{"compound": "ordered Sr0.5Ca0.5O", "space_group": "P4/mmm, No. 123", "system": "at 2 GPa", "method": "r²SCAN-L", "cell volume per atom [Å³ per atom]": 15.3}
{"compound": "NbTiN", "space_group": "P4/nmm", "method": "r²SCAN", "N(E) within ~0.2 eV of E_F [states/eV per atom]": 0.348, "unscreened plasma energy averaged over polarisation directions [eV]": 5.239, "ab-plane unscreened plasma frequency [eV]": 6.303, "c-axis unscreened plasma energy [eV]": 1.700, "directionally averaged resistivity–mean free path product [10⁻¹⁶ Ω m²]": 12.94, "(ρλ)_ab [10⁻¹⁶ Ω m²]": 9.072}
{"compound": "HfPd2Si", "space_group": "P6_3/mmc, No. 194", "method": "HSE06", "remark": "doubtful: it includes the strain energy of another functional's geometry", "formation energy from the elements [eV atom⁻¹]": -0.88}
{"compound": "Pd5InP", "space_group": "P4/mmm, No. 123", "system": "at the lattice parameters of Ni5InP", "method": "r²SCAN", "resistivity ρ at 300 K [μΩ cm]": 6.3}
{"compound": "B2 CoFe", "space_group": "Pm-3m, No. 221", "method": "HSE06", "N(E) within ~0.4 eV of E_F [states/eV per atom]": 0.157, "electron spin polarization in an energy window around E_F [%]": 71.98, "maximum local spin moment [Bohr magnetons]": 3.334, "expt.": "ordered moment 3.05 μB (ordered CsCl type, for Fe, approximate)"}
{"compound": "GaB2N2P", "space_group": "I-4m2, No. 119", "method": "PBEsol+D3", "remark": "without LO-TO splitting", "top zone-centre optical mode [1/cm]": 933}
{"compound": "ScPt2Zn2Ga2", "space_group": "R-3m, No. 166", "method": "r²SCAN", "resistivity ρ at 300 K [μΩ cm]": 16.7}
{"compound": "VNIBr3", "space_group": "P-1, No. 2", "system": "at the lattice parameters of VNICl3", "method": "PET-MAD-S 1.6+D3(BJ) (machine-learned potential)", "lowest optical phonon frequency at Γ (imaginary shown as negative) [1/cm]": 45.53}
{"compound": "Y2PtAu", "space_group": "P4/mmm", "method": "HISS", "remark": "without LO-TO splitting", "top zone-centre optical mode [1/cm]": 194}
{"compound": "GaAg3", "space_group": "Pm-3m, No. 221", "method": "HSE06", "remark": "doubtful", "average electron speed at the Fermi level [10⁵ m/s]": 12.86}
{"compound": "Sr2MnO3", "space_group": "Immm, No. 71", "system": "at the lattice parameters of Sr2CuO3", "method": "HSE06", "theoretical band-gap energy [eV]": 0.00}
{"compound": "ordered Sn0.5Ge0.5Se2", "space_group": "C2/m, No. 12", "system": "(100) in-plane biaxial strain of +0.75%", "method": "rVV10", "remark": "without LO-TO splitting", "top zone-centre optical mode [1/cm]": 228}
{"compound": "Zn3PI3", "space_group": "Pm", "method": "r²SCAN", "harmonic average of the effective mass of holes over crystal directions [m₀]": 0.896}
{"compound": "KHI2", "space_group": "I4/mcm, No. 140", "system": "(001) in-plane biaxial strain of +3%", "method": "vdW-DF3-opt1", "⟨σ_∥⟩ (tension positive) [GPa]": 0.922}
{"compound": "Cr2Ni", "space_group": "Fd-3m, No. 227", "system": "at the lattice parameters of Cr2Ir", "method": "optPBE-vdW", "N(E) within ~0.2 eV of E_F [states/eV per atom]": 1.129, "maximum local spin moment [Bohr magnetons]": 0.000}
{"compound": "Rb4AuHCl2", "space_group": "P2/m, No. 10", "system": "at the lattice parameters of Cs4AuHCl2", "method": "r²SCAN", "lowest optical phonon frequency at Γ (imaginary shown as negative) [1/cm]": 16.76}
{"compound": "La3SeS2", "space_group": "P-3m1, No. 164", "method": "r²SCAN+SOC", "formation energy from the elements [eV atom⁻¹]": -2.39}
{"compound": "MoZr3Nb2N6", "space_group": "P-6m2, No. 187", "method": "r²SCAN+SOC", "formation energy from the elements [eV atom⁻¹]": -1.37}
{"compound": "CaOs2Al3", "space_group": "P4/mmm", "method": "HSE06", "formation energy from the elements [eV atom⁻¹]": -0.36}
{"compound": "GdCoSi", "space_group": "P4/nmm", "method": "SOGGA", "formation energy from the elements [eV atom⁻¹]": -0.83}
{"compound": "Zn5SSe4", "space_group": "R3m", "method": "r²SCAN", "cell volume per atom [Å³ per atom]": 22.1}
{"compound": "K2SCl6", "space_group": "Fm-3m", "method": "DD-r²SCANH", "theoretical minimum direct energy gap [eV]": 3.882}
{"compound": "LaPdNiP2", "space_group": "I-4m2, No. 119", "method": "PBEsol", "ρ [g/cm3]": 7.577, "mean nearest-neighbour (NN) spacing [Å]": 2.511, "lattice parameter along the a axis [Å]": 4.069, "c-axis lattice parameter [Å]": 9.688, "average nearest-neighbor distance at the 4-coordinate Pd site [Å]": 2.390}
{"compound": "ordered CoGa0.5Al0.5", "space_group": "P4/mmm, No. 123", "method": "PBEsol", "N(E) within ~0.2 eV of E_F [states/eV per atom]": 0.591, "average electron speed at the Fermi level [10⁵ m/s]": 2.432, "unscreened plasma energy averaged over polarisation directions [eV]": 4.056, "ab-plane unscreened plasma frequency [eV]": 4.237, "c-axis unscreened plasma energy [eV]": 3.665, "directionally averaged resistivity–mean free path product [10⁻¹⁶ Ω m²]": 15.40}